Simulation summary

[PET-OMat-S (machine-learned potential)] ordered Mg0.5Hg0.5SnTe2 in P2/m: Hill-averaged shear modulus G_H = 14.60 GPa, E_VRH = 39.14 GPa, Voigt-Reuss-Hill Poisson ratio ν_VRH = 0.341, isotropic aggregate V_P = 3.019 km s⁻¹, S-wave velocity of the polycrystalline material = 1.483 km s⁻¹, θ_D from elastic constants = 158.8 K